r2SCAN with HSE06 band edges gives Ta in an interstitial position (Taᵢ) in zinc-blende boron nitride (remark: a lower state may be missing; spin-orbit coupling matters here, and is left out; less sure for a partly filled d or f shell; an unsure finite-size correction; the host's gap may be too narrow; the guest may have taken a host atom's site) a transition level ε(+3/+5) measured from the VBM of 0.57 eV and a transition level ε(+3/+5) measured down from the CBM of 5.22 eV.
rev-vdW-DF2 predicts that substitutional H (Si site, 4.2 Å deep) in Si-terminated RhSi(011) (MnP prototype) (b < a < c, H sits off-centre in its vacancy, formation of the vacancy included) has a height of H relative to the top atomic plane of the clean surface of -4.29 angstrom, an off-site displacement of H of 0.99 angstrom, a H–Rh nearest-neighbour distance of 1.83 angstrom, a Bader charge on H of -0.15 e and a maximum displacement of the host atoms of 0.27 angstrom.